{"formula": "rhombohedral Mg2Cd4BeSe7", "sg": "R3m", "xc": "PET-MAD-S 1.6 (machine-learned potential)", "V/N [A^3/atom]": 26.4}
{"formula": "In2AlAs3", "sg": "I-4m2", "case": "-2% uniaxial strain along [110]", "xc": "r²SCAN", "V/N [A^3/atom]": 26.3}